Calculated properties

The (001) surface plane of SrGeN2 (P2_1/c, No. 14) (7.9 Å film) was studied in optB88-vdW, where its IP equals 3.46 eV.
Within hybrid DFT (HSE06), W substituting for Mo in H2MoO3Cl2 (Pmn21) (1 in 4) (remark: doubtful: it includes the strain energy of another functional's geometry) is found to have a substitution energy of -0.47 eV.
Ti4AgAl5 (P4/mmm) was studied in EAM (force field), where its volume equals 17.4 Å³ per atom.
Within HSE12s, the (101) surface of Zr4CoGa (P4/mcc) (8.3 Å film) (remark: doubtful: it includes the strain energy of another functional's geometry) is found to have an E_surf of 1.77 J m-2.